First-principles data

Hf2CuIn (space group P4/mmm, No. 123)
functional: GGA-PBEsol
Debye temperature ΘD from the average sound velocity: 242.6 K

CSi3 (space group P-3m1)
functional: GGA-PBEsol
Debye temperature ΘD from the average sound velocity: 652.0 K

TiV2Si6 (space group C222)
functional: GGA-PBEsol
Debye temperature ΘD from the average sound velocity: 796.5 K

K5AgO2Po (space group P4/mmm)
functional: GGA-PBEsol
Debye temperature ΘD from the average sound velocity: 192.1 K

CdAlPS (space group R3m, No. 160)
functional: LDA
Debye temperature ΘD from the average sound velocity: 345.2 K

CaFe2S4 (space group I4/m, No. 87)
functional: GGA-PBEsol
Debye temperature ΘD from the average sound velocity: 252.9 K
harmonic average of the effective mass of holes over crystal directions: 1.128 m0

Hf2CuPdAl2 (space group C2/m, No. 12)
functional: GGA-PBEsol
Debye temperature ΘD from the average sound velocity: 371.7 K

KInSi (space group P-6m2, No. 187)
functional: GAM
Debye temperature ΘD from the average sound velocity: 243.1 K

TaRu5 (space group Cmmm, No. 65)
functional: HSE12s
Debye temperature ΘD from the average sound velocity: 473.8 K

NbTiMo2Si4 (space group Pm)
functional: GGA-PBEsol
Debye temperature ΘD from the average sound velocity: 557.7 K

HgZnSi2P4 (space group I-4, No. 82)
functional: GGA-PBEsol
Debye temperature ΘD from the average sound velocity: 394.4 K

tetragonal rutile tin(IV) oxide
functional: r²SCAN
Debye temperature ΘD from the average sound velocity: 547.4 K
experiment: Debye temperature 554.8 K (rutile, 298 K, from elastic constants, Hill average of measured single-crystal constants)

Ba2MgAl2As4 (space group C2/m, No. 12)
functional: GGA-PBEsol
Debye temperature ΘD from the average sound velocity: 272.1 K

Mg2CdZn2O5 (space group Imm2, No. 44)
functional: GGA-PBEsol
Debye temperature ΘD from the average sound velocity: 382.5 K

Lu2GaAl2N5 (space group I-4m2, No. 119)
functional: GGA-PBEsol
Debye temperature ΘD from the average sound velocity: 387.1 K

Cd2PbSiPAs3 (space group P1)
functional: SevenNet-0 (machine-learned potential)
Debye temperature ΘD from the average sound velocity: 143.6 K

NbAu (space group P4/mmm)
functional: GGA-PBEsol
Debye temperature ΘD from the average sound velocity: 294.4 K

ScZnGa2 (space group R-3m, No. 166)
functional: GGA-PBEsol
Debye temperature ΘD from the average sound velocity: 351.5 K

strontium metaniobate (SrNb2O6) (space group C2/m, No. 12)
functional: GGA-PBEsol
Debye temperature ΘD from the average sound velocity: 425.8 K

CaLi4P2 (space group R-3m, No. 166)
functional: GGA-PBEsol
Debye temperature ΘD from the average sound velocity: 595.6 K

Co2FePb (space group Fm-3m)
functional: GGA-PBEsol
Debye temperature ΘD from the average sound velocity: 241.6 K

Rb4HI2Cl (space group Cmmm)
functional: GGA-PBEsol
Debye temperature ΘD from the average sound velocity: 120.2 K

Sn2PbSi (space group C2)
functional: LDA
Debye temperature ΘD from the average sound velocity: 227.2 K

Pt3HgO6 (space group Cmmm, No. 65)
functional: GGA-PBEsol
Debye temperature ΘD from the average sound velocity: 349.8 K

NaLi2SbBr6 (space group R-3, No. 148)
functional: GGA-PBEsol
Debye temperature ΘD from the average sound velocity: 158.7 K

strontium tungsten oxide (SrWO4) (space group P2/c, No. 13)
functional: PET-OMAD-S (machine-learned potential)
Debye temperature ΘD from the average sound velocity: 334.5 K

hafnium monosilicide (HfSi) (space group Fm-3m, No. 225)
functional: PET-OMAD-S (machine-learned potential)
Debye temperature ΘD from the average sound velocity: 287.9 K

La3NOS2 (space group C2/m, No. 12)
functional: GGA-PBEsol
Debye temperature ΘD from the average sound velocity: 302.0 K

Sr4SbBiO (space group I4mm, No. 107)
functional: GGA-PBEsol
Debye temperature ΘD from the average sound velocity: 233.7 K

VNi (space group P4/mmm, No. 123)
functional: GGA-PBEsol
Debye temperature ΘD from the average sound velocity: 498.4 K

PbPtWO6 (space group P312)
functional: LDA
Debye temperature ΘD from the average sound velocity: 295.5 K

NiAuIn2 (space group P-3m1)
functional: HSE
Debye temperature ΘD from the average sound velocity: 190.9 K